Computed values

formula	symmetry	case	theory	remark	result
tetragonal Rb$_2$TeCl$_6$	I4/m, tetragonal	(101) facet, 11.8-Å-thick slab	LDA	doubtful: it includes the strain energy of another functional's geometry	surface energy per unit area 0.17 J/m^2
orthorhombic GaIrGe$_2$	Cmcm, orthorhombic	(110) facet, 10.7-Å-thick slab	HSE06	-	computed energy gap 0.00 eV
K2NiF4-type TiSr$_2$O$_4$	-	(001) facet, 6.3-Å-thick slab	PBEsol	-	surface energy per unit area 0.73 J/m^2
Sc$_5$SbSe$_5$	-	film with its surfaces parallel to the (100) planes, slab thickness of about 12 Å, indexed in the ordered cell, Sc atoms nearest the surface replaced with In	vdW-DF2	doubtful	WF 5.44 eV
monoclinic SnSi$_6$C$_4$Ge$_3$	Cm, monoclinic	-	GFN1-xTB (tight binding)	-	near-Fermi-level density of states (DOS, window half-width ≈ 0.4 eV) 0.119 states/eV per atom
Sr3Zn2Sn4	-	(110) film, about 9 Å thick (on the ordered crystal's own axes), with Si for the outermost Sn	PBEsol	-	near-Fermi-level density of states (DOS, window half-width ≈ 0.2 eV) 0.406 states/eV per atom
orthorhombic Sn$_3$Pd$_2$Mg$_8$	Cmmm, orthorhombic	(100) facet, 4.3-Å-thick slab	PBEsol	-	near-Fermi-level density of states (DOS, window half-width ≈ 0.2 eV) 0.333 states/eV per atom
orthorhombic CdCaBaAs$_2$	Cmc2$_1$, orthorhombic	(110) facet, 8.6-Å-thick slab	PET-OMat-S (machine-learned potential)	-	surface energy per unit area 0.70 J/m^2
Na6AsPS8	Pm	-	r²SCAN	-	optical reflectivity at a wavelength of 589 nm 11.57 %; n(589 nm) 2.031; extinction coefficient k at 589 nm 0.000; n(193 nm) 2.125; extinction coefficient k at 193 nm 0.915
Ta3Al	Cmcm	(010) surface, 14.2 Å film	PBEsol	-	WF 4.56 eV
rhombohedral Ni$_9$Ti$_2$Zr	R$\bar{3}$m, rhombohedral	(0001) facet, 6.2-Å-thick slab	r²SCAN	-	mean nearest-neighbour distance 2.526 Å; film thickness t from the outermost nuclear positions 4.160 Å; shortest nearest-neighbor distance 2.511 Å
orthorhombic TaNb$_3$C$_3$	Cmcm, orthorhombic	-	r²SCAN	-	crystallographic density D$_x$ 9.401 g cm⁻³; mean nearest-neighbour distance 2.174 Å; unit-cell edge length a 8.909 Å; b-axis lattice constant 8.783 Å; lattice constant c 4.476 Å; average distance from Nb to its 5 nearest neighbors 2.214 Å
hexagonal GaFe$_3$Ta$_2$	P6$_3$/mmc, hexagonal	(10$\bar{1}$0) facet, 4.2-Å-thick slab	HSEsol	-	total magnetic moment per atom 1.47 μB/atom
monoclinic Fe$_2$CrMn$_5$Mo$_4$	C2/m, monoclinic	-	PET-OMat-S (machine-learned potential)	-	volume 12.4 Å3/atom
orthorhombic ordered PbS$_{0.75}$Se$_{0.25}$	Fmm2, orthorhombic	neutral Se$_{Pb}$ defect (next to 4 S and 2 Se), 32-atom host supercell, chemical potentials taken from the elemental phases	LDA	doubtful: it includes the strain energy of another functional's geometry	defect formation enthalpy ΔH$_f$ 2.44 eV
Cd6S2SeTe3	Cm	-	r²SCAN	-	heat of formation -0.64 eV/atom